An O atom (neighbours Ga at 1.85 Å (which has 4 O), Ga at 1.98 Å (5 O), In at 2.25 Å (5 O); 2.39 Å from the defect) at an O vacancy (charge +2; the missing O was bonded to 2 Ga and 1 Zn; nearest metals Zn at 2.1 Å, Ga at 2.4 Å, Zn at 2.9 Å, Ga at 2.9 Å and In at 3.1 Å) in amorphous InGaZnO4 (broadening of 1 eV, energy axis shifted so the ZnO peak matches experiment) was studied in LAK with a full core hole on r²SCAN geometries (remark: not checked against measurements; a learned potential made the glass), where its oxygen K-edge photoabsorption cross section at peak 1 of 3 equals 1.08 Mb, its oxygen K-edge photoabsorption cross section at peak 2 of 3 equals 0.76 Mb and its O K-edge XANES intensity at the top of peak 3 of 3 (as a cross section) equals 0.43 Mb. Within r²SCAN with half a core hole, an O atom (neighbours Ga at 1.77 Å (which has 4 O), In at 2.13 Å (4 O), In at 2.14 Å (6 O); 2.95 Å from the defect) at an O vacancy (charge 0; the missing O was bonded to 3 Ga; nearest metals Ga at 1.5 Å, In at 2.2 Å, Ga at 2.8 Å, Ga at 2.9 Å and Ga at 3.4 Å) in amorphous ternary oxide containing indium and gallium in a mole ratio of 1 to 2 (broadening of 1 eV, energy axis shifted so the ZnO peak matches experiment) (remark: not checked against measurements; a learned potential made the glass) is found to have an oxygen K-edge photoabsorption cross section at peak 1 of 2 of 0.91 Mb and an oxygen K-edge photoabsorption cross section at peak 2 of 2 of 1.03 Mb.